Simulation summary

the reaction Ru(Me-amd)2(CO)2* → Ru(Me-amd)2(CO)* + CO* on Al-terminated RuAl(100), Me-amd: N,N'-dimethylacetamidinate by RPBE//rev-vdW-DF2 (remark: this method puts whole depositions too far uphill) -> energy of reaction with all species adsorbed separately -1.94 eV
pair of neutral Mg and Kr atoms in vacuum, lowest electronic state found, spin-unrestricted by scalar-relativistic r2SCAN -> mean-square total spin ⟨S²⟩ at a distance of 3 Å 0.00, mean-square total spin ⟨S²⟩ at a distance of 3.25 Å 0.00, mean-square total spin ⟨S²⟩ at a distance of 3.5 Å 0.00, mean-square total spin ⟨S²⟩ at a distance of 3.75 Å 0.00
Mo(110) (clean surface), reaction [C2H5O]* + Mo(NtBu)2(NMe2)2 → NMe2* + [C2H5O]Mo(NtBu)2(NMe2) (Mo(NtBu)2(NMe2)2 = bis(tert-butylimido)bis(dimethylamido)molybdenum) at a full inhibitor layer of ethanol (bound by EtOH → C2H5O* + ½ H2; 5.9 per nm²), 1.54 nm² cell by r2SCAN+rVV10 (remark: not checked against measurements; from a constrained structure, not a true saddle) -> ΔE‡ relative to the separated reactants 0.94 eV, transition-state energy relative to the adsorbed state 1.71 eV
BF<sub>2</sub> on the (211) surface of iridium by rev-vdW-DF2 (remark: this method missed its lab check) -> energy of formation from HF(g), BH<sub>3</sub>(g) and H<sub>2</sub>(g) -3.95 eV
BH<sub>2</sub>* dissociation to BH* + H* at the (110) surface of tungsten by optB88-vdW//rev-vdW-DF2 (remark: the same calculation in rev-vdW-DF2 missed its lab check) -> forward activation barrier from the adsorbed reactant 0.38 eV
initially bare NiAl(110), after adsorbing 1.1 N per nm², 0.92 nm² cell by r2SCAN+rVV10 -> Q<sub>Bader</sub> (mean, before modification) of surface Ni that ends up bonded to 1 added N -1.80 e, final-state mean Bader charge of surface nickel bonded to 1 added N -1.11 e, starting mean length of the surviving Ni–Al back bonds at surface Ni to which 1 added N will be bonded 2.448 Å, average backbond length to Al after the modification for surface Ni bound to 1 of the added N (intact backbonds only) 2.504 Å
Ru(0001) (clean surface), tricarbonyl(trimethylenemethane)ruthenium adsorbed on a full inhibitor layer of CF3COOH (bound by CF3COOH → C2O2F3* + ½ H2; 6.3 per nm²), less one molecule per cell,, 1.57 nm² cell by rev-vdW-DF2//r2SCAN+rVV10 (remark: not checked against measurements) -> molecular ΔE<sub>ads</sub> (negative for binding) -0.25 eV
B-Nb<sub>2</sub>O<sub>5</sub> (space group C2/c), Mo<sub>Nb</sub> by DD-RSH-CAM -> nearest-neighbour distance d<sub>NN</sub> of Mo (neighbour: O), charge -2 1.99 Å, Mo displacement from the ideal lattice site, charge state -2 0.17 Å, nearest-neighbour distance d<sub>NN</sub> of Mo (neighbour: O), charge -3 2.01 Å, Mo displacement from the ideal lattice site, charge state -3 0.23 Å
amorphous Al2O3 with 7.2 OH per nm², reaction [C6H4N3]* + MoCl5 → Cl* + [C6H4N3]MoCl4 at a full inhibitor layer of benzotriazole (bound by benzotriazole + OH* → C6H4N3* + H2O; 3.6 per nm²), 1.11 nm² cell, gas at 10 Pa by transition-state theory on optB88-vdW//r2SCAN+rVV10 (remark: not checked against measurements; from a constrained structure, not a true saddle; one patch of a glass that a learned potential made; the slab has a lower form; with estimated vibrations) -> activation energy for reaction out of the adsorbed state from the Arrhenius equation at 400 °C 2.28 eV, log k (base 10, k in s⁻¹) for the surface reaction from the adsorbed state at 400 °C -6.7, log10 of the fraction of impinging molecules that react at 400 °C -18.0
an isolated pair of neutral Na and Ru atoms, lowest electronic state found, head-on collision, by centre-of-mass energy by scalar-relativistic MP2 (remark: not checked against measurements) -> minimum approach distance at an energy of 1000 eV 0.4925 Å, minimum approach distance at an energy of 3000 eV 0.3241 Å
α-Ta5Si3 (space group I4/mcm) by rev-vdW-DF2 (remark: not checked against measurements) -> harmonic formation free energy at 200 °C -0.557 eV per atom, harmonic formation free energy at 300 °C -0.552 eV per atom, harmonic formation free energy at 400 °C -0.547 eV per atom
InP (space group F-43m), in tension along [110], other stresses relaxed by RPBE -> true tensile stress at 1% strain 0.79 GPa, true tensile stress at 2.5% strain 1.91 GPa, true tensile stress at 5% strain 3.63 GPa, true tensile stress at 7.5% strain 5.11 GPa, true tensile stress at 10% strain 6.38 GPa, true tensile stress at 12.5% strain 7.43 GPa
gas-phase reaction e + WOCl → WO + Cl⁺ + 2e by PBE0-D3(BJ)//ωB97X-D3(BJ) (remark: not checked against measurements; a ground state's spin is unsure) -> thermochemical onset at 0 K 17.69 eV
gaseous Pd(OAc)2, name: bis(acetato)palladium by ωB97M-V//ωB97X-D3(BJ) (remark: not checked against measurements; spin-contaminated) -> anion vertical electron detachment energy (VEDE) 3.40 eV
dissociative electron attachment to gas-phase WH<sub>6</sub> yielding H⁻ and WH<sub>5</sub> by CCSD(T)//ωB97X-D3(BJ) (remark: not checked against measurements) -> thermochemical onset at 0 K 2.04 eV
gaseous tBu-dad⁺, doublet, cation of: 1,4-di-tert-butyl-1,4-diazabutadiene by ωB97X-D3(BJ) (remark: the ion is at best metastable) -> Hirshfeld q<sub>min</sub>(CH<sub>3</sub>) 0.06 e, maximum Hirshfeld partial charge among the CH<sub>3</sub> groups 0.12 e, lowest Hirshfeld charge on any C atom not bonded to H 0.04 e, most positive Hirshfeld partial charge on any carbon atom not bound to hydrogen 0.07 e, minimum Hirshfeld charge on a single N atom -0.10 e, highest q<sub>Hirshfeld</sub> among the N atoms 0.09 e
self-supporting (100)-cut sheet of tetragonal anatase (I41/amd) TiO<sub>2</sub> made up of 12 layers of cations, bare by r2SCAN+rVV10 (remark: not checked against measurements; the k-mesh can miss a band edge) -> ionization potential (IP) at the face with the higher vacuum level 7.38 eV, ionization energy (IE) on the side with the lower vacuum energy 7.35 eV, χ (face with higher E<sub>vac</sub>) 4.81 eV, electron affinity E<sub>ea</sub> of the termination with the lower vacuum energy 4.79 eV, computed band gap (counting any surface states) 2.57 eV
Σ83 (735)[11-2] symmetric tilt grain boundary in rock-salt TiC by r²SCAN (remark: not checked against measurements) -> ideal work of separation referenced to relaxed pristine surfaces 5.78 J/m², work of separation of the perfect crystal along the grain boundary planes 8.61 J/m²
a-Si<sub>3</sub>N<sub>4</sub> slab terminated by NH<sub>2</sub> (4.3 nm⁻²) and NH (4.3 nm⁻²), reaction C5HF6O2* + H* → Hhfac at a full inhibitor layer of hexafluoroacetylacetone (enol) (bound by Hhfac + NH2* → C5HO2F6* + NH3; 1.7 per nm²), 1.16 nm² cell by transition-state theory on r2SCAN+rVV10 (remark: this method missed its lab check on layers' densities and losses; its edge-sharing tetrahedra may be unusually reactive; one patch of a glass that a learned potential made; the slab has a lower form) -> common logarithm of k<sub>des</sub> in s⁻¹ for the volatile product at 250 °C 10.6
model SiOCH: methylated a-SiO<sub>2</sub>, 2.8 Si-CH<sub>3</sub> nm⁻², 1.4 OH nm⁻², inhibitor layer of methoxytrimethylsilane (bound by SiMe3(OMe) + H* → SiC3H9* + CH4O), 1.45 nm² cell by optB88-vdW//r2SCAN+rVV10 (remark: r2SCAN+rVV10 missed its lab check on layers' densities and losses; another form might fill its gaps; one patch of a glass that a learned potential made; the slab may have a lower form; this layer may not form) -> θ<sub>sat</sub>, until sites run out or further molecules gain over 0.5 eV less than the first 0.7 molecules per nm²
amorphous InGaZnO_x (In/Ga/Zn molar ratio 1/1/4), O atom (of a hydroxyl; neighbours Ga at 1.92 Å (which has 4 O), Zn at 2.09 Å (4 O), Zn at 2.14 Å (4 O); H at 1.004 Å; 1.0 Å from the defect) at interstitial H (charge +1; as a hydroxyl; nearest metals Ga at 2.5 Å, Zn at 2.5 Å, Zn at 2.5 Å, Zn at 2.6 Å and Zn at 2.9 Å) by r²SCAN (remark: not checked against measurements; a learned potential made the glass; without the cell's charged background, about 0.2 eV higher per unit of positive charge; with the core hole its sign may differ) -> initial-state O 1s core-level shift (CLS) from the mean O binding energy in the defect-free film 1.40 eV, ΔE<sub>B</sub>(O 1s, initial state) with respect to the same site in the defect-free cell 1.89 eV
amorphous InGaZnO_x (In/Ga/Zn molar ratio 3/1/2), O atom (bonded to 1 In, 1 Ga and 2 Zn at 1.89 to 2.34 Å), defect-free, quenched sample 7 by r2SCAN with semicore states (remark: such values missed their lab check; a learned potential made the glass; the sign means little, as η is near 1) -> C_Q(¹⁷O) 2.10 MHz
pair of neutral Ca and Hf atoms in vacuum, lowest electronic state found, classical scattering by the repulsive part of the potential, by centre-of-mass energy by scalar-relativistic Hartree-Fock (remark: not checked against measurements) -> diffusion cross section at 100 eV 4.44 Å², diffusion cross section at 300 eV 2.67 Å², diffusion cross section at 1000 eV 1.43 Å², diffusion cross section at 3000 eV 0.746 Å²
amorphous GaZnO_x (Ga/Zn = 1/2), Ga atom (bonded to 4 O; 3.72 Å from the defect) at an O vacancy (charge 0; the missing O was bonded to 2 Ga and 1 Zn; nearest metals Ga at 1.5 Å, Ga at 1.6 Å, Zn at 2.0 Å, Zn at 2.7 Å and Zn at 3.6 Å) by HSE06 on r2SCAN geometries (remark: such values missed their lab check; a learned potential made the glass) -> ⁷¹Ga quadrupolar coupling constant C_Q 14.9 MHz